Simulation summary

tetragonal Fe9Co2Pt (space group P4/mmm, no. 123), v_Co⁰, 24-atom cell, from the pure elements by SCAN+rVV10 (remark: doubtful: it includes the strain energy of another functional's geometry) -> formation enthalpy 2.69 eV
tetragonal BaGeP2 (space group I-42d, no. 122) by r2SCAN+SOC -> directionally averaged hole effective mass (harmonic mean) 0.411 m0
monoclinic TiCoNi4Al4 (space group Cm, no. 8), (010) surface, 6.1 Å film by mBEEF -> density of states within about 0.2 eV of the Fermi energy 0.661 states/eV per atom
orthorhombic In2AlBSb4 (space group Pmm2, no. 25), Si_B, 1 in 4 by r2SCAN meta-GGA -> substitution energy E_sub -1.00 eV
InRhF6 (space group C2/m), sheet, 1 layer by HSE12 -> theoretical electronic band gap 4.73 eV
rhombohedral ordered Hg0.2Zn0.8S0.4Te0.6 (space group R3m, no. 160), Te_Hg⁰, 40-atom cell, from the pure elements by optB86b-vdW (remark: doubtful: it includes the strain energy of another functional's geometry) -> formation enthalpy 1.72 eV
monoclinic Ca2Pt2In3Sn (space group Cm, no. 8), Zn_In (next to 5 Ca, 3 In, 3 Pt and 1 Sn), 16.7% Zn by DFT-LDA -> density of states within about 0.4 eV of the Fermi energy 0.393 states/eV per atom
BaCu2HfSe4 (space group I222), (001) surface, 8.5 Å film by HSE06 hybrid DFT -> surface energy 0.15 J m-2